Calculated properties

- Hf₆O (No. 162), same cell size and shape as Ti₆O: GGA-PBEsol average distance from each atom to its closest neighbor 2.096 Å, first-shell ⟨d⟩ at the Hf site 2.096 Å
- GaAl2BSb4 (Pm): r2SCAN+SOC atomic volume 26.2 A^3/atom
- In₂Al₂PAs₃ (No. 115), same cell size and shape as In₂Al₂PSb₃: PBEsol0 (remark: doubtful: the run may have ended in a false, metastable or unconverged electronic or spin state) calculated energy gap 0.00 eV
- MoNiCu (No. 187): GGA-PBEsol atomic volume 12.2 A^3/atom
- TiRhPdCu (Pmmm): PET-OMat-S (machine-learned potential) (remark: without LO-TO splitting) highest optical phonon frequency at Γ 230 1/cm
- WHfVO6 (P2): PBEsol+DMFT largest persistent d-electron local moment in the paramagnet 1.642 μ_B, largest instantaneous d-shell moment m_inst 2.024 μ_B
- RhAuAg₄ (No. 47): SevenNet-0 (machine-learned potential) atomic volume 17.5 A^3/atom
- Pd₂B (No. 194): HSE minimum optical phonon frequency ω_min at the Γ point (imaginary modes negative) 41.36 1/cm
- NiZnGe (No. 129): HSE (remark: doubtful: it includes the strain energy of another functional's geometry) enthalpy of formation -0.18 eV/atom
- chalcopyrite MgSiN₂, biaxially strained by +1% in the (001) plane: r²SCAN perpendicular strain ε⊥ along the (001) normal -1.546 %
- Ba₂SeH₂ (No. 139), biaxially strained by +0.5% in the (100) plane: GGA-PBEsol ΔE vs. the undeformed cell 0.303 meV per atom, ⟨σ∥⟩ (tension positive) 0.417 GPa
- TiNbMo₃ (No. 160): vdW-DF-cx enthalpy of formation -0.14 eV/atom
- GaIn₃As₂PSb (No. 6): r2SCAN+rVV10 (remark: doubtful: it includes the strain energy of another functional's geometry) enthalpy of formation -0.25 eV/atom
- Cd3MgTe4 (P-4m2): DFT-LDA atomic volume 32.8 A^3/atom
- Hf₂TiGeC₄ (No. 156): r²SCAN ρ 7.646 g/cm3, average distance from each atom to its closest neighbor 2.061 Å, a-axis lattice constant 3.456 Å, length of lattice vector c 11.03 Å, average nearest-neighbor distance at the 4-coordinate Ge site 2.078 Å
- BaSrHgSb₂ (No. 36): GGA-PBEsol bulk modulus B 34 GPa